DFT results

[PBEsol] Ga2LaYO6 (space group R32): cell volume per atom = 11.3 Å³/atom